Computed values

CuCr2O4 [I41/amd], ion: O, by: vacancy, directions: 1 by a search for hops corrected in HSE06 (with a learned potential, which alone relaxed some or all structures) => O vacancy migration barrier along the lowest-energy path (HSE06) 1.52 eV
La4SiTe3 [I4/mmm] by r2SCAN+rVV10 (remark: 83% if the elements aren't told apart) => percentage area of the main crystallographic form in the equilibrium habit 55 %
Sc5Ni4Si6 [Immm] by r²SCAN => calculated density 4.57 g/cc, formation energy with respect to competing phases 5 meV per atom, crystal binding energy relative to isolated atoms 5.33 eV per atom, N(EF) 0.27 per eV per atom
Mg15NbSi16O48 (010) surface [Cm] by r²SCAN => surface formation energy 0.8 J/m^2
β-magnesium molybdate by a learned potential, on slabs that it relaxed and DFT didn't => area-weighted surface energy of the Wulff shape (MLIP-relaxed slabs, no DFT relaxation) 0.44 J/m^2, surface area share of the dominant form in the equilibrium morphology (slabs relaxed by ML potential, not DFT) 70 %, equilibrium crystal shape (ECS) flatness (slabs relaxed by ML potential, not DFT) 1.02, elongation of the equilibrium crystal shape from slabs relaxed with a machine-learned potential rather than DFT 1.55, sphericity of the equilibrium crystal shape from slabs relaxed with a machine-learning potential rather than DFT 0.802
nickel tellurite (NiTeO3) [Pnma] by r2SCAN+U+rVV10 => calculated density 6.74 g/cc, formation energy with respect to competing phases 25 meV per atom
Ni7Pt3 [Pmm2], interstitial Al by r²SCAN (remark: with one Pt atom pushed out of its site) => insertion voltage for a single Al atom -0.32 V, relaxation volume of one Al interstitial 20.8 Å3
In6TeO12 [R-3] by r²SCAN => formation energy from the elements -1.7 eV per atom